Calculated properties

monoclinic Ge1 K2 Se4 in #14, neutral Se vacancy by r2SCAN+rVV10 => ΔM_tot per vacancy 0.00 Bohr magnetons